Compound & Symmetry & Case & Theory & Remark & Result \\
\hline
melilite-type BeCa₂Si₂O₇ & - & - & G0W0 with the Bethe-Salpeter equation (from r2SCAN) & - & lowest direct exciton energy (G0W0+BSE) 7.78 eV; computed binding energy of the exciton associated with the optical gap 0.86 eV \\
wurtzite-stannite CdCu₂GeS₄ & No. 31 & neutral vacancy on the sulfur sublattice (VS) & HSE06 & - & change in total cell magnetization due to one vacancy 0.00 μ_B \\
Tb₂PbTe₄ & No. 10 & - & r2SCAN+rVV10 & 4f moments left out & net spin moment 0.00 μB per atom \\
PtGe64 & R-3m & (02-21) surface & r2SCAN & - & WF 4.79 eV \\